{"formula": "H-terminated Si(110) (one H per surface Si atom)", "case": "etch step (*Si)(*SiH)SiF2 + H2O2(g) → (*Si)SiF2(OH) + *SiH(OH) (H2O2 breaking the Si-Si chain bond; once the site has reacted with 1 HF), 1.25 nm² surface cell", "xc": "r²SCAN+rVV10", "change in perpendicular dipole moment per cell from the starting surface to the end of the step (positive towards the vacuum, any evolved gas removed) [e Å]": 0.13}